crystal & space group & case & functional & formation energy E_f [eV] \\
\hline
PtAu & R-3m, No. 166 & neutral vacancy on the Au sublattice, Au-rich & r²SCAN & 0.54 \\